With DFT-LDA, we obtain for the (001) surface of VAl12 (Im-3) (11.3 Å film) a DOS near EF (about ±0.2 eV) of 0.500 states/eV per atom.
With HSE, we obtain for the Pd3Ge4 (11-20) surface (R-3m, no. 166) (film 9.8 angstroms in thickness) a DOS near EF (about ±0.2 eV) of 0.284 states/eV per atom.